{"compound": "B6 Ba1 Li3 Na1 O12", "space_group": "R-3, No. 148", "method": "DFT (r2SCAN)", "elastic constant (C11) [GPa]": 119, "elastic constant (C12) [GPa]": 48.6, "elastic constant (C13) [GPa]": 39.1, "elastic constant (C33) [GPa]": 111, "elastic constant (C44) [GPa]": 36.9, "elastic constant (C14) [GPa]": -7.5}
{"compound": "Al2 Au3 Cu1", "space_group": "C2/m, No. 12", "method": "DFT (r2SCAN)", "mean Bader charge (Cu) [e]": 0.15, "mean Bader charge (Au) [e]": -1.32, "mean Bader charge (Al) [e]": 1.90}
{"compound": "Na3 S1 Se3 Ta1", "space_group": "R3m, No. 160", "method": "r2SCAN+rVV10", "formation energy [eV/atom]": -1.1}
{"compound": "Ba1 F6 W1", "space_group": "C2/m, No. 12", "method": "hybrid DFT (HSE06)", "theoretical least direct gap [eV]": 2.26}